Simulation summary

crystal & space group & system & method & remark & result \\
\hline
BaPtAuBi$_{2}$ & P2$_{1}$/m, No. 11 & - & r2SCAN & - & shortest interatomic contact 2.736 Å \\
GaAl$_{4}$N$_{5}$ & I4/m, No. 87 & - & HSE06 & - & calculated bandgap 4.89 eV \\
Ti$_{2}$NbIn(110) slab & P4/mmm, No. 123 & 9.4-Å-thick slab & HSE06 & - & work function 4.48 eV \\
K$_{2}$CuNiF$_{6}$ & I4/mmm, No. 139 & barium-for-potassium substitution (Ba$_\text{K}$), substitution level 1/6 & PBEsol & - & substitutional energy -3.10 eV \\
BiInCs₂I₆ & R3, no. 146 & - & MACE-MPA-0 (machine-learned potential) & doubtful & ΔE$_{f}$ -1.10 eV/atom \\
RbLiCrO4 & P31c & Cl substituting for O (5-fold site), 1 in 24 & RS-DDH & doubtful: the run may have ended in a false, metastable or unconverged electronic or spin state & calculated maximum gap around the Fermi energy 3.386 eV; calculated energy gap between occupied and unoccupied states 0.000 eV \\
Hg$_{2}$Zn$_{3}$Se$_{4}$Te & R3m, No. 160 & - & HSE06 & - & lattice parameter a 4.228 Å; lattice constant c 51.96 Å; crystallographic density D$_{x}$ 6.446 g/cm3; mean NN distance 2.550 Å; shortest interatomic contact 2.454 Å \\
Ti$_{2}$Ga$_{3}$(110) slab & P4/m, No. 83 & 4.4-Å-thick slab & BEEF-vdW & doubtful: it includes the strain energy of another functional's geometry & E$_{surf}$ 1.91 J m⁻² \\
Au$_{3}$Ag$_{2}$In$_{2}$ & P$\bar{1}$, No. 2 & - & WC & - & calculated bandgap 0.00 eV \\
Bi2Te3-type indium sesquitelluride & - & - & r²SCAN+D3(BJ) & - & DOS near E$_{F}$ (about ±0.4 eV) 0.294 states/eV per atom \\
SnGe$_{9}$Si$_{2}$ & Cm, No. 8 & - & revTPSS & - & calculated energy gap between occupied and unoccupied states 0.059 eV \\
La$_{3}$Si$_{2}$C$_{2}$(100) slab & I4/mmm, No. 139 & 3.8-Å-thick slab & PBEsol & - & work function 2.42 eV \\
VMoN$_{2}$ & Pmm2, No. 25 & - & LDA & doubtful: it includes the strain energy of another functional's geometry & formation energy referenced to the P$\bar{6}$m2 phases of MoN and VN -19.08 meV per atom \\
KCuC2 & P42/mmc & Na substituting for K, 1 in 8 & HSE06 & - & calculated maximum gap around the Fermi energy 3.107 eV; calculated energy gap between occupied and unoccupied states 3.107 eV \\
TiMoGe4 & C2/m & V substituting for Ti, 1 in 6 & optB88-vdW & doubtful: it includes the strain energy of another functional's geometry & substitutional energy 0.69 eV \\
calcium dioxide & C2/c, No. 15 & yttrium-for-calcium substitution (Y$_\text{Ca}$), with 12.5% yttrium & HSE06 & - & M$_{tot}$ per cell 1 μB; largest atomic spin magnetic moment 0.225 μB \\